Simulation summary

| Crystal | Space group | System | Functional | Integrated p spin density inside the atomic PAW sphere [electrons] |
|---|---|---|---|---|
| α-quartz silica | P3221, No. 154 | vacancy on the oxygen sublattice complexed with boron on the silicon site (V_{O}–B_{Si}), charge 0, spin 1/2, about C1 symmetry, nucleus: O with 2 Si at 1.61 to 1.62 Å, 1.62 Å from the atom with the most spin, the higher in isotropic coupling's size of 2 such | HSE06 hybrid DFT | 0.035 |
| monoclinic hafnium oxide | - | hydrogen at an interstitial site complexed with fluorine at an interstitial site (H_{i}–F_{i}), charge +1, spin 1/2, about C1 symmetry, nucleus: O with 3 Hf at 2.07 to 2.16 Å and 1 O at 2.23 Å, 2.23 Å from the atom with the most spin | HSE06 hybrid DFT | 0.179 |